Calculated properties

N_O in low-density a-InGaZnO$_{4}$ (4.75 g/cm³), on a threefold-coordinated O site with Ga (1.86, 1.89 Å) and In (2.23 Å) neighbors in the pristine host by r2SCAN (remark: a learned potential made the glass; not checked against measurements, and a related check on crystals missed; a single hole may be bound too weakly; one site in one model; includes a lasting rearrangement of the glass) => defect correlation energy U_eff -0.30 eV